At the r²SCAN level, Ce(TeO₃)₂ in P2₁/c, monoclinic shows a 46 component of the elastic stiffness tensor in Voigt notation of 1.1 GPa.

According to r²SCAN, Ni₉AlB₈ (nickel aluminum boride) in Cmcm, orthorhombic has a 44 component of the elastic stiffness tensor in Voigt notation of 108 GPa, a 55 component of the elastic stiffness tensor in Voigt notation of 104 GPa and a 66 component of the elastic stiffness tensor in Voigt notation of 86.3 GPa.

According to r²SCAN, CaHfIr₂ intermetallic in P4/mmm, tetragonal has a 11 component of the elastic stiffness tensor in Voigt notation of 236 GPa, a 12 component of the elastic stiffness tensor in Voigt notation of 89.9 GPa, a 13 component of the elastic stiffness tensor in Voigt notation of 93.0 GPa, a 33 component of the elastic stiffness tensor in Voigt notation of 199 GPa, a 44 component of the elastic stiffness tensor in Voigt notation of 64.5 GPa and a 66 component of the elastic stiffness tensor in Voigt notation of 71.2 GPa.

According to r²SCAN, La2TaPt3Si4 in P-4m2 has a 11 component of the elastic stiffness tensor in Voigt notation of 244 GPa, a 12 component of the elastic stiffness tensor in Voigt notation of 93.9 GPa, a 13 component of the elastic stiffness tensor in Voigt notation of 108 GPa, a 33 component of the elastic stiffness tensor in Voigt notation of 224 GPa, a 44 component of the elastic stiffness tensor in Voigt notation of 66.7 GPa and a 66 component of the elastic stiffness tensor in Voigt notation of 45.5 GPa.

According to r²SCAN, BaCuZn₄ intermetallic in C2/m, monoclinic has a 46 component of the elastic stiffness tensor in Voigt notation of -5.8 GPa.

According to r²SCAN+rVV10, GaSe₂ (gallium selenide) in P-1, triclinic has a 45 component of the elastic stiffness tensor in Voigt notation of -6.7 GPa, a 46 component of the elastic stiffness tensor in Voigt notation of -1.5 GPa and a 56 component of the elastic stiffness tensor in Voigt notation of -0.7 GPa.

At the r²SCAN+rVV10 level, Ni₂ZrTe₃ (nickel zirconium telluride) in P2₁/m, monoclinic shows a 44 component of the elastic stiffness tensor in Voigt notation of 21.4 GPa, a 55 component of the elastic stiffness tensor in Voigt notation of 15.1 GPa, a 66 component of the elastic stiffness tensor in Voigt notation of 12.1 GPa, a 15 component of the elastic stiffness tensor in Voigt notation of 5.5 GPa, a 25 component of the elastic stiffness tensor in Voigt notation of 7.4 GPa and a 35 component of the elastic stiffness tensor in Voigt notation of 16.8 GPa.

At the r²SCAN+rVV10 level, CaSeO₄·2H₂O in C2/c, monoclinic shows a 46 component of the elastic stiffness tensor in Voigt notation of -1.2 GPa.

At the r²SCAN+U level, MgMn₂O₄ (magnesium manganese oxide) in I4₁/amd, tetragonal shows a 11 component of the elastic stiffness tensor in Voigt notation of 303 GPa, a 12 component of the elastic stiffness tensor in Voigt notation of 74.6 GPa, a 13 component of the elastic stiffness tensor in Voigt notation of 102 GPa, a 33 component of the elastic stiffness tensor in Voigt notation of 173 GPa, a 44 component of the elastic stiffness tensor in Voigt notation of 68.5 GPa and a 66 component of the elastic stiffness tensor in Voigt notation of 31.3 GPa.

According to r²SCAN, La₂Mg₃Zn₂ intermetallic in C2/m, monoclinic has a 44 component of the elastic stiffness tensor in Voigt notation of 30.2 GPa, a 55 component of the elastic stiffness tensor in Voigt notation of 9.8 GPa, a 66 component of the elastic stiffness tensor in Voigt notation of 28.7 GPa, a 15 component of the elastic stiffness tensor in Voigt notation of 4.1 GPa, a 25 component of the elastic stiffness tensor in Voigt notation of -5.8 GPa and a 35 component of the elastic stiffness tensor in Voigt notation of -5.9 GPa.

According to r²SCAN, Sc₄AgInAl₂ intermetallic in R-3m, rhombohedral has a 11 component of the elastic stiffness tensor in Voigt notation of 156 GPa, a 12 component of the elastic stiffness tensor in Voigt notation of 53.7 GPa, a 13 component of the elastic stiffness tensor in Voigt notation of 33.9 GPa, a 33 component of the elastic stiffness tensor in Voigt notation of 175 GPa, a 44 component of the elastic stiffness tensor in Voigt notation of 31.5 GPa and a 14 component of the elastic stiffness tensor in Voigt notation of -29.2 GPa.

According to r²SCAN, monoclinic Li₂TiO₃ has a 11 component of the elastic stiffness tensor in Voigt notation of 300 GPa, a 12 component of the elastic stiffness tensor in Voigt notation of 84.0 GPa, a 13 component of the elastic stiffness tensor in Voigt notation of 28.0 GPa, a 22 component of the elastic stiffness tensor in Voigt notation of 294 GPa, a 23 component of the elastic stiffness tensor in Voigt notation of 29.6 GPa and a 33 component of the elastic stiffness tensor in Voigt notation of 222 GPa.

According to r²SCAN, K3Na2LiTeO6 in Cc has a 46 component of the elastic stiffness tensor in Voigt notation of -1.1 GPa.

At the r²SCAN level, TiNb2V2B6 in Cmmm shows a 44 component of the elastic stiffness tensor in Voigt notation of 224 GPa, a 55 component of the elastic stiffness tensor in Voigt notation of 262 GPa and a 66 component of the elastic stiffness tensor in Voigt notation of 218 GPa.

At the r²SCAN level, MgZn₄Ga₂ intermetallic in P-1, triclinic shows a 45 component of the elastic stiffness tensor in Voigt notation of 0.2 GPa, a 46 component of the elastic stiffness tensor in Voigt notation of 0.4 GPa and a 56 component of the elastic stiffness tensor in Voigt notation of -3.5 GPa.

According to r²SCAN, Ti4N3 in Cmmm has a 44 component of the elastic stiffness tensor in Voigt notation of 127 GPa, a 55 component of the elastic stiffness tensor in Voigt notation of 148 GPa and a 66 component of the elastic stiffness tensor in Voigt notation of 117 GPa.